## Na₂BaSrAs₂ (space group #115)
N12 results
remark: doubtful
static dielectric constant: 12

## Rb₂CdZnF₆ (space group #225)
GGA-PBEsol results
shear modulus (Hill average): 29.96 GPa
Young's modulus (Hill average): 78.81 GPa
elastic constant C11: 125.0 GPa
elastic constant C12: 44.25 GPa
elastic constant C44: 24.50 GPa

## AgAuSn (space group #216)
RPA@r2SCAN results
formation energy: 0.0 eV per atom

## Cu₂ZnCdV₂O₈ (space group #12)
r2SCAN-L results
formation energy: -1.8 eV per atom

## CsK₂Cu₃As₂ (space group #166), external pressure of 4 GPa
B3LYP results
volume: 25 Å³ per atom

## Ca₃Zn₂Ga (space group #123)
PET-OMAD-S (machine-learned potential) results
formation energy: -0.3 eV per atom

## Cd₂Ge₂PAs₃ (space group #5)
PET-OMAD-S (machine-learned potential) results
volume: 24 Å³ per atom

## GaAl₃N₃As (space group #38)
GGA-PBEsol results
density of states within about 0.2 eV of the Fermi level: 0.102 states/eV per atom

## Ba₂CdAl₂O₆ (space group #12)
r2SCAN+D3(BJ)-ATM results
static dielectric constant: 18

## Pb₃Hf₂O₇ (space group #139), in the Ba₃Hf₂O₇ lattice
HSE06 hybrid DFT results
calculated smallest direct gap: 3.007 eV

## CrMn₂Ni (space group #225), ε_biax = +2.4% in the (001) plane
PBEsol+DMFT results
largest lasting moment of a d shell in the paramagnet: 1.949 μB
largest instantaneous moment of a d shell: 2.719 μB
mass enhancement of the quasiparticles: 3.499

## ZrVSn (space group #129)
GGA-PBEsol results
volume: 19 Å³ per atom

## YFe₂GeSi (space group #107), ε_biax = +1.5% in the (001) plane
MACE-MPA-0 (machine-learned potential) results
volume: 16 Å³ per atom

## Ge₅Si₃ (space group #8), ε_biax = +1% in the (010) plane
PET-OMat-S (machine-learned potential) results
remark: without LO-TO splitting
highest zone-center phonon: 387 cm⁻¹

## Ga2Al3P4As (space group Imm2), at 4 GPa
GW (G₀W₀@r2SCAN) results
calculated band gap: 2.2 eV

## α-GeTe (space group #160)
r2SCAN0 results
calculated band gap: 1.4 eV
experiment: optical gap 0.8 eV (crystalline, approximate absorption edge, probably Burstein-shifted above the true gap)

## AuInI₄ (space group #82)
r2SCAN meta-GGA results
lowest optical phonon at the zone centre (negative if imaginary): 14.82 cm⁻¹

## Ga₃Al₅ (space group #65)
GGA-PBEsol results
volume: 17 Å³ per atom

## CuGaTe₂ (space group #166)
GGA-PBEsol results
density of states within about 0.2 eV of the Fermi level: 0.576 states/eV per atom
mean Fermi velocity: 7.468 10⁵ m/s
Drude plasma energy (mean over directions): 6.680 eV
Drude plasma energy (in the basal plane): 6.604 eV
Drude plasma energy (along c): 6.830 eV
resistivity times mean free path, ρλ (mean over directions): 9.395 10⁻¹⁶ Ω m²

## hexagonal PdTe, ε_biax = -1.2% in the (101̄0) plane
HSE06 hybrid DFT results
calculated band gap: 0.0 eV
experiment: unstrained PdTe (NiAs type, P63/mmc): band gap 0 eV (a metal, no gap)

## Zr₂NiAl (space group #25)
optB86b-vdW results
volume: 18 Å³ per atom

## B20 CoGe (space group #198)
HSE06 hybrid DFT results
volume: 12 Å³ per atom

## Ba₃SiO₅ (space group #140)
r2SCAN meta-GGA results
remark: without LO-TO splitting
highest zone-center phonon: 899 cm⁻¹

## Sc₅Co₄Ni (space group #123), uniaxial strain ∥ [100]: +2.4%, transverse dimensions constant
PBEsol+DMFT results
largest lasting moment of a d shell in the paramagnet: 0.330 μB
largest instantaneous moment of a d shell: 1.449 μB
mass enhancement of the quasiparticles: 1.592